Computed values

r²SCAN+rVV10//rev-vdW-DF2 gives H2 adsorbed on Mo(110) precovered with 2.3 acac per nm² (1.75 nm² cell, acac: acetylacetonate) (remark: the same calculation in rev-vdW-DF2 missed its lab check on clean surfaces; it may split as it lands; the layer has a lower arrangement that the search missed; the clean surface's cell may differ in width) a shift in adsorption energy vs. the clean surface (positive if weaker) of -0.11 eV.